the gas-phase dissociative electron attachment e⁻ + BMe2(SMe) → BMe2⁻ + SMe by CCSD(T)//ωB97X-D3(BJ) (remark: not checked against measurements) → minimum energy thermochemically required for the reaction at 0 K 4.42 eV
hexagonal BN, Nb_B by r2SCAN+rVV10 (remark: the spin is unsure) → Nb site-projected magnetic moment inside the PAW augmentation sphere, defect charge 0 1.20 Bohr magnetons, Nb site-projected magnetic moment inside the PAW augmentation sphere, defect charge -1 0.58 Bohr magnetons